At the r²SCAN level, a Ru interstitial defect (Ru_{i}) in 4H-CSi shows a closest ruthenium–silicon distance, charge state +2 of 2.15 angstrom, a closest ruthenium–silicon distance, charge state +1 of 2.16 angstrom, a closest ruthenium–carbon distance, charge state 0 of 1.88 angstrom, a closest ruthenium–carbon distance, charge state -1 of 2.00 angstrom and a closest ruthenium–carbon distance, charge state -2 of 2.10 angstrom.